Simulation summary

AgHgCl3 (R3c) | r²SCAN+rVV10 | formation energy: -0.74 eV per atom
brownmillerite Sr₂In₂O₅ | GGA-PBE | formation energy: -2.09 eV per atom
ScCuSn (F-43m) | GGA-PBE | formation energy: -0.55 eV per atom
zircon-type tantalum orthoborate | HSE06 | formation energy: -2.80 eV per atom
CsCrF₆ (R3m) | r²SCAN+U | formation energy: -2.60 eV per atom
CsNb₂Cl₇ (Fdd2) | HSE06 | formation energy: -1.58 eV per atom
elpasolite cesium lithium yttrium chloride (Fm-3m) | GGA-PBE | formation energy: -2.18 eV per atom
LiNb₃O₂N₂ (P6₃/mmc) | r²SCAN | formation energy: -1.95 eV per atom
arsenic(III) selenide (C2) | rev-vdW-DF2 | formation energy: -0.09 eV per atom [observed: As2Se3 (phase not stated): formation enthalpy = -24.5 kcal/mol (298 K)]
UNi₄B (P6/mmm) | r²SCAN | formation energy: -0.34 eV per atom
(HCl)(C₆HO₂Cl₃) (P1) | r²SCAN+D4 | formation energy: -0.28 eV per atom
Rb3Li2Mn3O8 (P2) | r²SCAN+U | formation energy: -1.76 eV per atom
CaMgAg2 (Fm-3m) | GGA-PBE | formation energy: -0.27 eV per atom
ruthenium oxide (Pnma), no spin | r²SCAN | formation energy: -1.06 eV per atom [observed: RuO2 (P42/mnm): formation enthalpy = -305 kJ/mol, or -1.054 eV/atom]
LuNbB4 (P6/mmm) | r²SCAN | formation energy: -0.87 eV per atom
Y₃FeC (Cmcm) | GGA-PBE | formation energy: -0.02 eV per atom
Ca2MnSbO6 (P21/c) | GGA-PBE | formation energy: -2.16 eV per atom
dipotassium ditungstate (I4/mmm) | r²SCAN | formation energy: -2.29 eV per atom
LiBaP (P63/mmc) | GGA-PBE | formation energy: -0.95 eV per atom
EuBe₃Al₂O₇ (P3m1) | r²SCAN | formation energy: -3.08 eV per atom
BiTh₂O₂ (I4/mmm) | HSE06 | formation energy: -2.72 eV per atom
NaGeH3 (Pnma) | r²SCAN | formation energy: -0.08 eV per atom
BaZn₂(PO₄)₂ (P-3) | r²SCAN | formation energy: -2.50 eV per atom
(CNBr)(CNCl) (Pmmn) | r²SCAN+D4 | formation energy: 0.42 eV per atom
NaLi₂As (P-3m1) | r²SCAN+rVV10 | formation energy: -0.72 eV per atom
YAuGe (P-6m2) | r²SCAN | formation energy: -0.90 eV per atom
lithium tetrahydroborate (R3m) | GGA-PBE | formation energy: -0.32 eV per atom [observed: LiBH4 (Pnma): formation enthalpy = -190.8 kJ/mol (298 K)]
beta-Zn2P2O7 (C2/m) | HSE06 | formation energy: -2.10 eV per atom [observed: Zn2P2O7 (C2/c): formation enthalpy = -600 kcal/mol, or -2.365 eV/atom (single crystal, 298.15 K)]
MnFeF₈ (C2/m) | r²SCAN+U | formation energy: -2.24 eV per atom
o-ScRuSi | r²SCAN | formation energy: -0.94 eV per atom
CoAsO₄ (P2₁/c), no spin | GGA-PBE | formation energy: -1.04 eV per atom
hexagonal BaTiO3 (P63/mmc) | r²SCAN | formation energy: -3.40 eV per atom [observed: BaTiO3 (P4mm): formation enthalpy = -1659.8 kJ/mol (298 K)]